Computed values

formula & space group & functional & remark & result \\
\hline
Fm-3m KCl(110) on R-3m CsICl2(10-11) & - & r2SCAN+rVV10 & - & work of separation 0.263 J/m²; shortest distance across 2.61 Å; interface dipole -2.06 eV \\
Fm-3m CaF2(111) on P-3m1 CaMg2As2(0001) & - & r2SCAN+rVV10 & - & work of separation 0.423 J/m²; shortest distance across 2.10 Å; interface dipole -0.966 eV \\
SnSe(100) [Pnma] covered by BeSiN$_2$(100) [Pna2$_1$] & - & r2SCAN+rVV10 & - & work of separation 1.38 J/m²; shortest distance across 2.17 Å; interface dipole 0.888 eV \\
orthorhombic chromium monoboride & - & r²SCAN & - & largest atomic moment 0.59 μB; magnetisation 0.00 T; size of the spin polarisation at Fermi level 0.00 %; lead of parallel spins over the best other order -8 meV per magnetic atom \\
stack with Pr oxide between amorphous SiO$_2$ and amorphous HfO$_2$ & - & r²SCAN & a learned potential made the glass & threshold shift -0.682 V; added thickness 2.85 Å; energy per cation from its crystalline oxide -0.422 eV \\
CaWO$_4$(001) [I4$_1$/a]/Y$_2$MoO$_6$(010) [C2/c] junction & - & r2SCAN+rVV10 with HSE06 band edges & - & valence offset (film less substrate) -0.695 eV; conduction offset (film less substrate) 1.55 eV \\
BN(110) [F-43m] covered by CuAlTe$_2$(110) [I-42d] & - & r2SCAN+rVV10 & - & work of separation 0.346 J/m²; shortest distance across 2.05 Å; interface dipole -0.188 eV \\
Pm-3m ZrRu(110) on Pmc21 AlGaN2(100) [wurtzite (11-20)], fit 4 & - & r2SCAN+rVV10 with HSE06 band edges & this method failed a lab check: a barrier's change between two metals on one substrate & electron barrier 1.89 eV; hole barrier 2.50 eV \\
In$_2$O$_3$(110) [Ia-3]/BeSe(110) [F-43m] junction & - & r2SCAN+rVV10 with HSE06 band edges & - & valence offset (film less substrate) -2.42 eV; conduction offset (film less substrate) -3.15 eV \\
Fm-3m BaF2(111) on R-3 Zn2SiO4(12-3-1), fit 2 & - & r2SCAN+rVV10 with HSE06 band edges & - & valence offset (film less substrate) -1.99 eV; conduction offset (film less substrate) 2.00 eV \\
Al$_2$O$_3$(11-23) [R-3c] covered by WN(10-10) [P-6m2], fit 4 & - & r2SCAN+rVV10 & this method failed a lab check: work of separation & work of separation 0.935 J/m² \\
MgBr$_2$(0001) [P-3m1]/BeTe(110) [F-43m] junction & - & r2SCAN+rVV10 with HSE06 band edges & - & valence offset (film less substrate) -2.42 eV; conduction offset (film less substrate) 0.652 eV \\
ZnF$_2$(101) [P4$_2$/mnm]/Te$_2$SO$_7$(010) [Pmn2$_1$] junction, fit 3 & - & r2SCAN+rVV10 with HSE06 band edges & - & valence offset (film less substrate) 0.0958 eV; conduction offset (film less substrate) 1.42 eV \\
VTc(100) [Pm-3m] deposited on BaSnO$_3$(100) [Pm-3m] & - & r2SCAN+rVV10 with HSE06 band edges & this method failed a lab check: a barrier's change between two metals on one substrate & electron barrier -0.969 eV; hole barrier 3.55 eV \\
CdZnTe$_2$(100) [P-4m2] [zincblende (110)]/BP(110) [F-43m] junction & - & r2SCAN+rVV10 with HSE06 band edges & - & valence offset (film less substrate) -0.134 eV; conduction offset (film less substrate) -0.555 eV \\
Fm-3m Ca(110) on P63mc GaN(11-20) & - & r2SCAN+rVV10 & - & shortest distance across 2.22 Å; interface dipole -1.48 eV \\
PtAl(110) [P2$_1$3] covered by LaS(100) [Fm-3m] & - & r2SCAN+rVV10 & - & work of separation 2.26 J/m²; shortest distance across 2.47 Å; contact potential -2.78 eV \\
YN(100) [Fm-3m]/Y$_2$Ti$_2$O$_7$(110) [Fd-3m] junction, fit 2 & - & r2SCAN+rVV10 with HSE06 band edges & - & valence offset (film less substrate) 2.51 eV; conduction offset (film less substrate) -0.925 eV \\
InAlN$_2$(010) & Pna2$_1$ & r²SCAN & - & surface energy 1.95 J/m2 \\
PrIr₄Ga intermetallic & Pmma, no. 51 & r²SCAN & - & bulk modulus 212 GPa \\
C(100) [Fd-3m]/ZnSiN$_2$(010) [Pna2$_1$] junction & - & r2SCAN+rVV10 with HSE06 band edges & - & valence offset (film less substrate) 2.07 eV; conduction offset (film less substrate) 2.49 eV \\
Ta$_2$GaC(0001) [P6$_3$/mmc] covered by Nb$_3$Si$_2$(110) [P4/mbm] & - & r2SCAN+rVV10 & - & work of separation 4.81 J/m²; shortest distance across 2.51 Å; contact potential -0.531 eV \\
ZnMnO$_2$ & Pna2$_1$ & r²SCAN & - & density 5.10 g/cm³; energy above competing phases 17 meV/atom; cohesive energy 4.35 eV/atom \\
Fm-3m TaC(100) on P6/mmm HfB2(10-11), fit 3 & - & r2SCAN+rVV10 & - & work of separation 3.01 J/m²; shortest distance across 1.58 Å; contact potential -0.726 eV \\
KCl(100) [Fm-3m]/SrBi$_2$O$_4$(100) [C2/m] junction & - & r2SCAN+rVV10 with HSE06 band edges & - & valence offset (film less substrate) -1.81 eV; conduction offset (film less substrate) 1.25 eV \\
W$_4$Mn$_3$Fe$_5$ & P-6m2 & r²SCAN & - & shear modulus 114 GPa; Young's modulus 289 GPa \\
La$_2$O$_3$(0001) [P-3m1] covered by La$_2$O$_2$S(0001) [P-3m1] & - & r2SCAN+rVV10 & - & work of separation 1.89 J/m²; shortest distance across 2.45 Å; interface dipole 0.106 eV \\
monolayer GeSe in contact with Al(111) & - & r2SCAN+rVV10 & - & unrelaxed work of separation 0.641 J/m²; spacing 2.93 Å; work function of the contact 4.11 eV; change of vacuum level on adding the sheet 0.177 eV \\
Mg$_2$Si(110) [Fm-3m]/BN(110) [F-43m] junction & - & r2SCAN+rVV10 with HSE06 band edges & - & valence offset (film less substrate) 2.64 eV; conduction offset (film less substrate) -2.62 eV \\
P63mc CdS(11-20) on F-43m CdTe(110) & - & r2SCAN+rVV10 & - & work of separation 0.216 J/m²; shortest distance across 2.61 Å; interface dipole 0.117 eV \\
TiNi$_4$IrAl$_2$ & I4/mmm & r²SCAN & - & density 9.11 g/cm³; energy above competing phases 61 meV/atom; cohesive energy 5.31 eV/atom; states at Fermi level 0.39 per eV per atom \\
ZnAl$_2$S$_4$(100) [Fd-3m] covered by AlF$_3$(01-12) [R-3c] & - & r2SCAN+rVV10 & - & work of separation 1.28 J/m²; shortest distance across 1.77 Å; interface dipole 1.33 eV \\